| crystal | symmetry | method | remark | formation energy from the elements [eV per atom] | experimental value |
|---|---|---|---|---|---|
| BiMnVO6 | P4_2nm, No. 102 | PBE+U | - | -1.9 | - |
| TaNbN2 | P-6 | MACE-MPA-0 (machine-learned potential) | - | -1.0 | - |
| MnCoSi | Pnma, No. 62 | PBEsol | - | -0.5 | - |
| HfTaC2 | R-3m, No. 166 | LDA | doubtful: it includes the strain energy of another functional's geometry | -0.9 | - |
| Nd2Fe3MnGe4 | P-4m2 | PBE | - | -0.5 | - |
| Pb2Mg3As2O2 | I4/mmm, No. 139 | PBE | doubtful: it includes the strain energy of another functional's geometry | -0.9 | - |
| CdMg2Sb2 | P-3m1 | r²SCAN | doubtful: it includes the strain energy of another functional's geometry | -0.3 | - |
| Sn3N4 (tin(IV) nitride) | P31c, No. 159 | r²SCAN | doubtful: it includes the strain energy of another functional's geometry | 0.2 | - |
| CsPbClBr2 | P4/mmm, No. 123 | MACE-MPA-0+D3(BJ) (machine-learned potential) | - | -1.6 | - |
| InScNAs | P3m1, No. 156 | PBE | - | -0.6 | - |
| MoPt2Ni3Si6 | P4mm | PBEsol | - | -0.5 | - |
| InAlO3 | R3m | r²SCAN | - | -2.2 | - |
| RuNiGe2 | Pmc2_1, No. 26 | PBE | doubtful: it includes the strain energy of another functional's geometry | -0.2 | - |
| KLa2TaO6 | P4mm | RPBE | - | -2.8 | - |
| rocksalt titanium monocarbide | - | PBEsol | - | -0.9 | formation enthalpy -183.7 kJ/mol, or -0.952 eV/atom (298 K, composition close to stoichiometric) |
| Cd3Zn3TeS2Se3 | P31m, No. 157 | PET-OMat-S (machine-learned potential) | - | -0.6 | - |